DFT results

With r2SCAN+rVV10, we obtain for zinc-blende gallium(III) antimonide an atomic volume of 28.5 A^3/atom.

With DFT-PBEsol, we obtain for calcite CaCO3 in R-3c a minimum optical phonon frequency ω<sub>min</sub> at the Γ point (imaginary modes negative) of 98.33 cm^-1, an average lattice thermal conductivity at 300 K of 3.046 W/m·K, a κ<sub>L</sub> perpendicular to c at 300 K of 3.041 W/m·K, a κ<sub>L</sub> along the c axis at 300 K of 3.057 W/m·K and a direction-averaged lattice contribution to the thermal conductivity at 300 K with every element isotopically pure of 3.054 W/m·K. Experiment gives it a thermal conductivity of 3.59 W/(m K) (calcite), a thermal conductivity of 4.6 W/(m K) (calcite, single crystal, in the basal plane, 273 K) and a thermal conductivity of 5.4 W/(m K) (calcite, single crystal, along c, 273 K).